At the DFT-HSE06 level, tetragonal Y2AsO2 (I4/mmm) shows a heat of formation of -2.84 eV per atom.

At the DFT-PBEsol level, triclinic BiInNa2IBr5 (P1) (remark: doubtful) shows an effective mass of electrons of 0.63 m0.